Computed values

Within DFT (LDA), a (11-20)-oriented surface of YCoO3 (yttrium cobalt oxide) (space group R-3c, no. 167) (7.9 Å film) is found to have a ⟨d_NN⟩ of 1.918 angstrom, a film thickness (nucleus to nucleus) of 7.211 angstrom and a min. internuclear distance of 1.807 angstrom.
A (11-20)-oriented surface of wurtzite AsGa (space group P63mc, no. 186) (8.0 Å film) was studied in DFT-PBEsol, where its ⟨d_NN⟩ equals 2.436 angstrom, its film thickness (nucleus to nucleus) equals 6.464 angstrom and its min. internuclear distance equals 2.419 angstrom.
The (11-20) surface of MgIn2N2 (space group R-3m) (8.3 Å film) was studied in DFT-PBE, where its ⟨d_NN⟩ equals 2.166 angstrom, its film thickness (nucleus to nucleus) equals 6.936 angstrom and its min. internuclear distance equals 2.095 angstrom.
Within DFT-PBEsol, a (110) film of CoAl (about 8 Å thick, with Pt for the outermost Al) is found to have a ⟨d_NN⟩ of 2.454 angstrom, a distance between the outermost atomic planes of 6.228 angstrom and a nearest-neighbor distance between a substituted site and the rest of the film of 2.452 angstrom.